W (space group Im-3m), O in an interstitial position, lowest-energy site, O coordinated by 4 W by r²SCAN → shortest oxygen-tungsten distance 1.95 angstrom, distance from O to the nearest ideal W lattice site 1.74 angstrom